First-principles data

| Crystal | System | Theory | Remark | E_TS − E(gas-phase reactant) [eV] |
|---|---|---|---|---|
| reaction Ni(CH2CHCH2)(Cp)* → Ni(Cp)* + CH2CHCH2* on Ni-terminated δ-Ni2Si(100) (axes b < a < c) precovered with 7.6 H per nm² | slab cell with a surface area of 1.05 nm² | r2SCAN+rVV10//rev-vdW-DF2 | the same calculation in rev-vdW-DF2 missed its lab check on clean surfaces' barriers; the layer rearranges into a higher form than its reference, and a lower one may exist; close to its periodic image, so may depend on the cell's size; a lower path may have been missed; only an estimate, as no saddle converged | -1.58 |